Ni$_{2}$Si (space group Pnma), Ge substituting for Si
functional: RPBE on r2SCAN geometries
remark: not checked against measurements
dissolution energy of Ge with elemental bulk Ge and Si as reference states: 0.78 eV

an extra W atom in porous organosilicate glass (SiCOH) with two methyl groups to three Si, charge 0, mean over cells' lowest sites
functional: r2SCAN
remark: not checked against measurements; the glass is a bond-switching model
solution energy relative to bulk W: 5.13 eV
solution energy relative to an isolated W atom: -2.80 eV

an extra Ta atom in amorphous Ta40W35Si25, relaxed from the largest voids, mean over sites
functional: RPBE on r2SCAN geometries
remark: not checked against measurements; a learned potential made the glass; the glass settled further at some sites; an estimate, as the glass settled further at some sites
solution energy relative to bulk Ta: 1.19 eV

WN (space group Pm$\bar{3}$m), interstitial La
functional: RPBE on r2SCAN geometries
remark: not checked against measurements; a lower resting form isn't counted
solution energy of La relative to bulk La: 3.83 eV

RuO$_{2}$ (space group P4$_{2}$/mnm), interstitial B, lowest-energy site, B coordinated by 4 O, relative to α-rhombohedral B
functional: RPBE on rescaled r2SCAN geometries
remark: not checked against measurements; run without spin, though r2SCAN would give the crystal moments
heat of solution without zero-point correction: -1.68 eV

NiSi (space group Pnma), Rh substituting for Si, element-rich limits at μ$_{i}$ = μ$_{i}$(pure element) or where a vacancy formation energy reaches zero, other compounds neglected
functional: optB86b-vdW on r2SCAN geometries
remark: not checked against measurements; may not be converged with the cell's size
solution energy of Rh under Ni-rich conditions, relative to bulk Rh: 0.63 eV
solution energy of Rh under Si-rich conditions, relative to bulk Rh: 1.61 eV

Ta (space group Im-3m), interstitial Br, most stable site, Br next to 6 Ta, Br taken from HBr with release of H2
functional: r2SCAN
remark: not checked against measurements
heat of solution without zero-point correction: 4.28 eV
E$_{sol}$ (with ZPE): 4.30 eV

Ta$_{2}$C (space group P$\bar{3}$m1), interstitial Ga
functional: optB86b-vdW on r2SCAN geometries
remark: not checked against measurements; it pushes an atom of C off its site
solution energy of Ga relative to bulk Ga: 4.57 eV

TiTaN$_{2}$ (space group I4$_{1}$/amd), interstitial Pd, ordered alloy
functional: optB86b-vdW on r2SCAN geometries
remark: not checked against measurements
solution energy of Pd relative to bulk Pd: 8.81 eV

TiSi2 (space group Cmcm), Mo on Si's site, the lowest of the inequivalent sites, rich limits set by the pure elements or spontaneous vacancies, ignoring other compounds
functional: PBEsol on r2SCAN geometries
remark: not checked against measurements
solution energy of Mo under Ti-rich conditions, relative to bulk Mo: 0.54 eV
solution energy of Mo under Si-rich conditions, relative to bulk Mo: 1.55 eV

OsAl (space group Pm-3m), Ta on Al's site, rich limits set by the pure elements or spontaneous vacancies, ignoring other compounds
functional: optB86b-vdW on r2SCAN geometries
remark: not checked against measurements
solution energy of Ta under Os-rich conditions, relative to bulk Ta: -1.37 eV
solution energy of Ta under Al-rich conditions, relative to bulk Ta: -0.63 eV

MoN (space group Pnma), C at a vacancy trap on the N sublattice, relative to the defect-free crystal, C adjacent to 6 Mo, CH$_{4}$ as C source and H$_{2}$ as by-product, pure N as reservoir for the removed N
functional: r2SCAN+rVV10 on rescaled r2SCAN geometries
remark: not checked against measurements; the defect's cell may have distorted, which slightly raises its energy
heat of solution without zero-point correction: 2.34 eV
dissolution energy with r2SCAN zero-point correction: 1.79 eV

Ti$_{2}$AlN (space group P6$_{3}$/mmc), Pd substituting for N
functional: PBEsol on r2SCAN geometries
remark: not checked against measurements
solution energy of Pd relative to bulk Pd and N$_{2}$: 8.01 eV

an extra La atom in amorphous Ti47N33O20, relaxed from the largest voids, mean over sites
functional: r2SCAN
remark: not checked against measurements; a learned potential made the glass; the glass settled further at some sites
solution energy relative to bulk La: -1.08 eV

Re (space group P63/mmc), Sc on Re's site
functional: RPBE on r2SCAN geometries
remark: not checked against measurements
solution energy of Sc relative to bulk Sc: 1.19 eV

TaSi$_{2}$ (space group P6$_{2}$22), N at a vacancy trap on the Si sublattice, relative to the vacancy-free host, N adjacent to 1 Si and 2 Ta, NH$_{3}$ as N source and H$_{2}$ as by-product, pure Si as reservoir for the removed Si
functional: PBEsol on rescaled r2SCAN geometries
remark: not checked against measurements
heat of solution without zero-point correction: 3.85 eV
dissolution energy with r2SCAN zero-point correction: 3.44 eV